First-principles data

When YGeI (P-3m1) is calculated with r2SCAN+rVV10, the barrier to sliding is 1.22 meV/Å² and the barrier to sliding, at the harder gap if there are two is 1.22 meV/Å². When BrGeY (P3̄m1) is calculated with r2SCAN+D4, the barrier to sliding is 0.97 meV/Å² and the barrier to sliding, at the harder gap if there are two is 0.97 meV/Å².